First-principles data

crystal  symmetry  system  method  softest optical mode frequency at q = 0 (negative if unstable) [1/cm]
CoCuGa2  I-4m2  -  DFT (PBEsol)  117.7
POFCl2  P2_1/c  at p = 8 GPa  MACE-MPA-0+D3(BJ) (machine-learned potential)  77.28
SrCaMgTe3  C2/c  -  DFT (r2SCAN)  -75.66
TaMn4Ru  F-43m  biaxial ε∥ = +2%, (111) plane  DFT (r2SCAN)  90.19
KLa2NbO6  C2/m  biaxial ε∥ = -2%, (001) plane  PET-MAD-S 1.6 (machine-learned potential)  96.97
AuBi3O6  P2/m  -  DFT (r2SCAN)  23.07
Zr2SnS2Se4  P3m1  -  MACE-MPA-0+D3(BJ) (machine-learned potential)  17.55
CdZnSSe  P3m1  -  PET-MAD-S 1.6 (machine-learned potential)  27.09